Computed values

[HSE06 hybrid DFT] LaBaPSe (R3m, rhombohedral): atomic volume = 31.8 Å³ per atom
[vdW-DF-C09] PH4I (P4/nmm, tetragonal): atomic volume = 14.4 Å³ per atom
[r2SCAN meta-GGA] Ru5Co3Zr6Mg2 (Pm, monoclinic): atomic volume = 16.2 Å³ per atom
[r2SCAN meta-GGA] MgLi3O (R-3m, rhombohedral): atomic volume = 13.8 Å³ per atom
[PET-OMAD-S (machine-learned potential)] Cu2CaSrO4 (I4/mmm, tetragonal): atomic volume = 12.2 Å³ per atom
[MACE-MPA-0 (machine-learned potential)] Pd4CuNiIn6 (I4/mmm): atomic volume = 17.4 Å³ per atom
[r2SCAN meta-GGA] NiTiP (Pnma, orthorhombic): atomic volume = 12.3 Å³ per atom
[DFT (PBEsol)] RuCoSrGe2 (I-4m2, tetragonal): atomic volume = 17.9 Å³ per atom